DFT results

Task: estimate the transition-state theory on HSE06-D3(BJ)//r2SCAN+rVV10 result for the reaction [C6H6N]* + Hf(NMe2)4 → NMe2* + [C6H6N]Hf(NMe2)3 (Hf(NMe2)4 = tetrakis(dimethylamido)hafnium) at a full inhibitor layer of aniline (bound by aniline + OH* → C6H6N* + H2O; 4.3 per nm²), less one molecule per cell, on amorphous InGaZnO4 surface with an OH density of 6.9 nm⁻² (in-plane cell area 1.16 nm², pressure of the gas 10 Pa) (remark: not checked against measurements; its electronic state is in doubt; may be too low, as electrons probably enter the slab's coarsely sampled conduction band; one patch of a glass that a learned potential made; the slab has a lower form; with estimated vibrations).
Answer: log10 of the net rate per site in s⁻¹, ignoring competing reactions (150 °C) -32.0, log10 of the net rate per site in s⁻¹, ignoring competing reactions (250 °C) -27.1 and log10 of the net rate per site in s⁻¹, ignoring competing reactions (350 °C) -23.8

Q: What does HISS give for a carbon-on-oxygen substitution (C_O) in alpha-quartz silica [P3221, No. 154] (N↑ − N↓ equivalent to 1 μB at q = +1 and 2 μB at q = 0, higher-lying local minimum at q = 0) (remark: one charge is never the lowest (negative U); one vibration describes it poorly; from an extrapolated curve; such barriers missed their lab check, and real ones can be far lower)?
A: The classical capture barrier from the configuration-coordinate curves (electron capture at charge +1) is 0.00 eV, the Marcus capture barrier (electron capture at charge +1) is 0.01 eV and the Marcus capture barrier (hole capture at charge 0) is 0.61 eV.

Task: estimate the rev-vdW-DF2 result for the reaction cyclo[C(CH(CH3)2)CH(O)CHC(CH2)CHCH]* → cyclo[C(C(CH3)2)CH(O)CHC(CH2)CHCH]* + H* on Ru(0001) (remark: this method missed its lab check).
Answer: activation barrier from the adsorbed reactant 0.76 eV

Q: What does PBE0-D3(BJ)//ωB97X-D3(BJ) give for the gas-phase dissociation TaCl4(StBu) → TaCl3(StBu) + Cl (remark: not checked against measurements)?
A: The bond dissociation energy at 0 K is 3.47 eV.

Q: What does rev-vdW-DF2//r2SCAN+rVV10 give for BF3 adsorbed on the hydroxylated (-111) surface of monoclinic HfO2 carrying 2.3 terminal OH, 2.3 bridging OH and 2.3 H2O per nm² (associative (non-dissociative) adsorption at 0.76 nm⁻²) (remark: not checked against measurements; a bond of the surface opens)?
A: The adsorption energy (negative if bound) is -1.71 eV.

Q: What does hybrid DFT (HSE06) give for Re on Si's site in diamond cubic Si [Fd-3m] (charge 0, spin 1/2, about D2d symmetry, nucleus: Re with 4 Si at 2.37 Å, part of the defect and with the most spin) (remark: a mean over unlike nuclei or directions)?
A: The net spin on the atom (in its Voronoi cell) is 0.858 electrons, the net s spin on the atom (in its PAW sphere) is 0.013 electrons and the net d spin on the atom (in its PAW sphere) is 0.763 electrons.

Q: What does r2SCAN+rVV10 give for CaTiO3 perovskite containing 1 titanium vacancy and 2 oxygen vacancies per 8 formula units (most stable arrangement identified, P1 cell fully relaxed at 0 GPa) (remark: not checked against measurements)?
A: The share of O in the valence band edge is 0.91, the share of Ti in the valence band edge is 0.07, the share of Ti in the conduction band edge is 0.93 and the share of O in the conduction band edge is 0.05.